DFT-HSE06 run on CrLaCl2F4 in I4/mmm finished: largest spin moment on one atom = 2.573 μB
DFT-r2SCAN run on Au6PdCr in C2/m (remark: doubtful) finished: largest spin moment on one atom = 3.915 μB
DFT-PBEsol run on Pd2CeCaAs2 in Pmma finished: largest spin moment on one atom = 0.153 μB, energy relative to the P-3m1 order = 20.42 meV/atom
DFT-HSE06 run on AmOCl in P4/nmm, +2.25% uniaxial strain along [110], other dimensions held finished: largest spin moment on one atom = 5.442 μB